First-principles data

When the CaSnO3/PbTiO3 heterojunction, coherently strained to (001)-oriented PrScO3 is calculated with a dielectric-dependent hybrid + SOC (remark: this method failed a lab check: barrier for electrons), the electron barrier from the first layer into the second is -0.433 eV.

We ran r²SCAN+rVV10 with HSE06 band edges on the cubic HoTe (100)/cubic BaZrO3 (100) interface, fit 2 (remark: this method failed a lab check: a barrier's change between two metals on one substrate; 4f levels left out) and found that its electron barrier is 0.518 eV and its hole barrier is 4.16 eV.

When the fcc Ag (111)/zinc-blende AlSb (111)B interface, fit 2 is calculated with r²SCAN+rVV10, the shortest distance across is 2.62 Å and the interface dipole is -0.755 eV.

We ran r²SCAN on Ta4Ni2O in Fd-3m and found that its density is 14.81 g/cm³, its energy above competing phases is 64 meV/atom, its cohesive energy is 7.04 eV/atom and its states at Fermi level is 0.24 per eV per atom.

When the tetragonal LaOBr (001)/tetragonal PrOCl (001) interface is calculated with r²SCAN+rVV10, the work of separation is 0.574 J/m², the shortest distance across is 3.32 Å and the interface dipole is 0.0105 eV.

We ran r²SCAN+rVV10 on the Cd (10-10)/single-layer WS2 junction and found that its change of vacuum level on adding the sheet is 0.203 eV.

When the hexagonal Ta2AlC (0001)/cubic Ge (111) interface is calculated with r²SCAN+rVV10 with HSE06 band edges (remark: this method failed a lab check: a barrier's change between two metals on one substrate), the electron barrier is 0.485 eV and the hole barrier is 0.186 eV.

When C2/c LaNbO4(110) on R-3m MgCN2(01-12) is calculated with r²SCAN+rVV10 with HSE06 band edges, the valence offset (film less substrate) is -0.268 eV and the conduction offset (film less substrate) is -0.0335 eV.